CF2 adsorbed on TiN(111), with a full layer of NH in the places of the next N, coverage 1.08 per nm², intact | r2SCAN+rVV10 (remark: an idealized termination; at best metastable, as a reacted form is lower in r2SCAN+rVV10) | shortest bond from adsorbate C to surface Ti 2.11 Å | shortest bond from adsorbate C to surface N 1.38 Å | largest C-F bond length change upon adsorption 0.095 Å